Calculated properties

amorphous HfO2 with 6.7 OH per nm², trichloro(cyclopentadienyl)hafnium adsorbed on a full inhibitor layer of acetic acid (bound by AcOH + OH* → C2H3O2* + H2O; 6.7 per nm²), less one molecule per cell,, 1.19 nm² cell, gas at 10 Pa; transition-state theory on r2SCAN+rVV10 (remark: not checked against measurements; one patch of a glass that a learned potential made; with estimated vibrations); log10(equilibrium coverage) of the molecularly adsorbed species at 250 °C, as a fraction of sites and with reactions neglected: -3.3
Ru(0001) (clean surface), bis(cyclopentadienyl)dimethylhafnium adsorbed on a full inhibitor layer of (dimethylamino)trimethylsilane (bound by SiMe3(NMe2) → SiC5H14N* + ½ H2; 1.9 per nm²), less one molecule per cell,, 1.57 nm² periodic slab, gas held at 10 Pa; transition-state theory on r2SCAN+rVV10 (remark: not checked against measurements; the inhibitors move aside, over an unknown barrier; with estimated vibrations); log10(equilibrium coverage) of the molecularly adsorbed species at 250 °C, as a fraction of sites and with reactions neglected: 0.0
amorphous MoO3 with 4.1 OH per nm² (a model of molybdenum's native oxide), H2O adsorbed on a full inhibitor layer of butanethiol (bound by BuSH + OH* → C4H9S* + H2O; 4.1 per nm²), 1.46 nm² cell, gas at 10 Pa; transition-state theory on optB88-vdW//r2SCAN+rVV10 (remark: r2SCAN+rVV10 missed its lab check on layers' densities and losses; one patch of a glass that a learned potential made); log10(equilibrium coverage) of the molecularly adsorbed species at 250 °C, as a fraction of sites and with reactions neglected: -7.7
clean TiN(100), tricarbonyl(trimethylenemethane)ruthenium adsorbed on a full inhibitor layer of 2,2,6,6-tetramethyl-3,5-heptanedione (enol) (bound by Hthd → C11H19O2* + ½ H2; 1.7 per nm²), less one molecule per cell,, 1.78 nm² periodic slab, gas held at 10 Pa; transition-state theory on r2SCAN+rVV10 (remark: not checked against measurements; its electronic state is in doubt; with estimated vibrations); log10(equilibrium coverage) of the molecularly adsorbed species at 250 °C, as a fraction of sites and with reactions neglected: -1.0
bare Cu(111), AlCl3 adsorbed on a full inhibitor layer of aniline (bound by aniline → C6H6N* + ½ H2; 5.4 per nm²), 1.48 nm² cell, gas at 10 Pa; transition-state theory on optB88-vdW//r2SCAN+rVV10 (remark: not checked against measurements; with estimated vibrations); log10(equilibrium coverage) of the molecularly adsorbed species at 250 °C, as a fraction of sites and with reactions neglected: -5.2
W(110) (clean surface), trichloro(cyclopentadienyl)hafnium adsorbed on a full inhibitor layer of butanethiol (bound by BuSH → C4H9S* + ½ H2; 6.1 per nm²), less one molecule per cell,, 1.48 nm² periodic slab, gas held at 10 Pa; transition-state theory on optB88-vdW//r2SCAN+rVV10 (remark: not checked against measurements; the reference layer relaxed to a lower form; with estimated vibrations); log10(equilibrium coverage) of the molecularly adsorbed species at 250 °C, as a fraction of sites and with reactions neglected: -8.4
methylated amorphous SiO2 (a model of SiOCH), with 2.8 Si-CH3 and 1.4 OH per nm², carrying the product of O-H* + Ru(dmpd)2 → O-Ru(dmpd)* + Hdmpd, H2 adsorbed, 1.45 nm² periodic slab, gas held at 10 Pa; transition-state theory on rev-vdW-DF2//r2SCAN+rVV10 (remark: not checked against measurements; one patch of a glass that a learned potential made; the precursor's own reaction is doubtful; the slab may have a lower form); log10(equilibrium coverage) of the molecularly adsorbed species at 250 °C, as a fraction of sites and with reactions neglected: -7.0
AlN(0001), with NH2 on three in four of the top Al atoms and NH3 on the rest, carrying the product of RuCpEt(CO)2 → Ru(C5H5)Et(CO)* + CO, H2 adsorbed, 1.00 nm² cell, gas at 10 Pa; transition-state theory on HSE06-D3(BJ)//r2SCAN+rVV10 (remark: not checked against measurements; the polar slab has an unscreened field; the precursor's own reaction is doubtful); log10(equilibrium coverage) of the molecularly adsorbed species at 250 °C, as a fraction of sites and with reactions neglected: -7.0
unpassivated (111)-oriented CoSi₂ with a terminal Si-Co-Si trilayer, MoCl5 adsorbed on a full inhibitor layer of (dimethylamino)trimethylsilane (bound by SiMe3(NMe2) → SiC5H14N* + H*; 2.7 per nm²), 1.10 nm² periodic slab, gas held at 10 Pa; transition-state theory on rev-vdW-DF2//r2SCAN+rVV10 (remark: not checked against measurements; the adsorbed precursor is ionized, so this holds only at about one per cell; with estimated vibrations); log10(equilibrium coverage) of the molecularly adsorbed species at 400 °C, as a fraction of sites and with reactions neglected: -6.2
a-TiO₂ with a surface OH coverage of 4.1 per nm², TiCl4 adsorbed on a full inhibitor layer of (dimethylamino)trimethylsilane (bound by SiMe3(NMe2) + H* → SiC3H9* + C2H7N; 3.4 per nm²), 1.46 nm² periodic slab, gas held at 10 Pa; transition-state theory on rev-vdW-DF2//r2SCAN+rVV10 (remark: not checked against measurements; one patch of a glass that a learned potential made; with estimated vibrations); log10(equilibrium coverage) of the molecularly adsorbed species at 250 °C, as a fraction of sites and with reactions neglected: -7.9
amorphous Al2O3 with 7.2 OH per nm², MoO2Cl2 adsorbed on a full inhibitor layer of (dimethylamino)dimethyl(octyl)silane (bound by SiMe2(nOct)(NMe2) + H* → SiC10H23* + C2H7N; 2.7 per nm²), less one molecule per cell,, 1.11 nm² cell, gas at 10 Pa; transition-state theory on optB88-vdW//r2SCAN+rVV10 (remark: not checked against measurements; it binds more strongly between the inhibitors; one patch of a glass that a learned potential made; rates may be too high at low temperature; the slab has a lower form; with estimated vibrations); log10(equilibrium coverage) of the molecularly adsorbed species at 400 °C, as a fraction of sites and with reactions neglected: -8.4
Co(0001) (clean surface), bis(ethylcyclopentadienyl)ruthenium adsorbed on a full inhibitor layer of acetic acid (bound by AcOH → C2H3O2* + ½ H2; 6.8 per nm²), less one molecule per cell,, 1.47 nm² periodic slab, gas held at 10 Pa; transition-state theory on r2SCAN+rVV10 (remark: not checked against measurements; with estimated vibrations); log10(equilibrium coverage) of the molecularly adsorbed species at 250 °C, as a fraction of sites and with reactions neglected: -10.2
Mo(110) (clean surface), MoF6 adsorbed on a full inhibitor layer of pyridine (bound by pyridine → C5H4N* + ½ H2; 4.6 per nm²), 1.54 nm² periodic slab, gas held at 10 Pa; transition-state theory on optB88-vdW//r2SCAN+rVV10 (remark: not checked against measurements; each molecule is taken to wait as the bound ion; the adsorbed precursor is ionized, so this holds only at about one per cell; with estimated vibrations); log10(equilibrium coverage) of the molecularly adsorbed species at 400 °C, as a fraction of sites and with reactions neglected: 0.0
Si(100)-(2×1) with one Si–OH and one Si–H per dimer and all Si–OH sites along the same edge of the row, tetrakis(ethylmethylamido)hafnium adsorbed, 1.18 nm² periodic slab, gas held at 10 Pa; transition-state theory on HSE06-D3(BJ)//r2SCAN+rVV10 (remark: not checked against measurements; crowded by its periodic images); log10(equilibrium coverage) of the molecularly adsorbed species at 250 °C, as a fraction of sites and with reactions neglected: -6.4
amorphous Si3N4 with 4.3 NH2 and 4.3 NH per nm², carrying the product of CoCp(CO)2 → Co(C5H5)(CO)* + CO, H2 adsorbed, 1.16 nm² cell, gas at 10 Pa; transition-state theory on rev-vdW-DF2//r2SCAN+rVV10 (remark: not checked against measurements; one patch of a glass that a learned potential made; the precursor's own reaction is doubtful; the slab has a lower form); log10(equilibrium coverage) of the molecularly adsorbed species at 250 °C, as a fraction of sites and with reactions neglected: -8.2
4H-SiC(0001), with one H on each top Si atom, MoF6 adsorbed, 0.98 nm² cell, gas at 10 Pa; transition-state theory on HSE06-D3(BJ)//r2SCAN+rVV10 (remark: not checked against measurements; an electron probably moves on adsorption; on the hexagonally stacked one of this polytype's two terraces); log10(equilibrium coverage) of the molecularly adsorbed species at 250 °C, as a fraction of sites and with reactions neglected: -9.0
bare NiSi(010), in the setting Pnma, whose b is the shortest axis, (cyclopentadienyl)tris(dimethylamido)hafnium adsorbed, 1.13 nm² cell, gas at 10 Pa; transition-state theory on r2SCAN+rVV10 (remark: not checked against measurements; the slab has a lower form); log10(equilibrium coverage) of the molecularly adsorbed species at 250 °C, as a fraction of sites and with reactions neglected: 0.0
Ge(100)-(2×1), with one H on each dimer atom, HfCl4 adsorbed, 1.28 nm² cell, gas at 10 Pa; transition-state theory on rev-vdW-DF2//r2SCAN+rVV10 (remark: not checked against measurements); log10(equilibrium coverage) of the molecularly adsorbed species at 250 °C, as a fraction of sites and with reactions neglected: -8.7
native oxide of tungsten, modeled as amorphous WO₃ with 4.1 OH per nm², HfCl4 adsorbed on a full inhibitor layer of butylphosphonic acid (bound by BuPO3H2 + OH* → PC4H10O3* + H2O; 1.4 per nm²), less one molecule per cell,, 1.46 nm² periodic slab, gas held at 10 Pa; transition-state theory on rev-vdW-DF2//r2SCAN+rVV10 (remark: not checked against measurements; one patch of a glass that a learned potential made; with estimated vibrations); log10(equilibrium coverage) of the molecularly adsorbed species at 250 °C, as a fraction of sites and with reactions neglected: -4.4
wurtzite CoO(0001) with 5.7 bridging OH per nm² (a model of cobalt's native oxide), carrying the product of MoO2Cl2 → MoO2Cl* + Cl*, H2 adsorbed, 1.40 nm² periodic slab, gas held at 10 Pa; transition-state theory on rev-vdW-DF2//r2SCAN+rVV10 (remark: not checked against measurements; this method nearly closes the oxide's gap); log10(equilibrium coverage) of the molecularly adsorbed species at 250 °C, as a fraction of sites and with reactions neglected: -7.9
Cu₂O(100) slab with 5.6 bridge-bonded OH per nm² (native Cu oxide model), HfCl4 adsorbed on a full inhibitor layer of acetylacetone (enol) (bound by Hacac + OH* → C5H7O2* + H2O; 2.8 per nm²), less one molecule per cell,, 1.43 nm² periodic slab, gas held at 10 Pa; transition-state theory on HSE06-D3(BJ)//r2SCAN+rVV10 (remark: not checked against measurements; with estimated vibrations); log10(equilibrium coverage) of the molecularly adsorbed species at 250 °C, as a fraction of sites and with reactions neglected: 0.0
Pt(111) (clean surface), H2O adsorbed on a full inhibitor layer of ethanol (bound by EtOH → C2H5O* + ½ H2; 4.2 per nm²), 1.67 nm² periodic slab, gas held at 10 Pa; transition-state theory on r2SCAN+rVV10 (remark: this method missed its lab check on layers' densities and losses); log10(equilibrium coverage) of the molecularly adsorbed species at 250 °C, as a fraction of sites and with reactions neglected: -5.2